Calculated properties

r²SCAN predicts that a (131)-oriented surface of Y6BSe3S2 (space group C2/m, no. 12) (outermost layer Y, subsurface Y4BSe3S2) has a γ_surf of 0.8 J m-2.